| formula | space group | functional | transverse speed of sound in a polycrystal [km/s] | elastic Debye temperature [K] |
|---|---|---|---|---|
| Al4SeS3Te2 | Cm | DFT-PBEsol | 2.344 | 261.8 |
| HfZrSiGeO8 | I-4m2 | DFT-PBEsol | 3.955 | 588.1 |
| MoSiGe | P3212 | MACE-MPA-0 (machine-learned potential) | 4.073 | 553.4 |
| BaSrNH | Cm | MACE-MPA-0 (machine-learned potential) | 1.944 | 230.0 |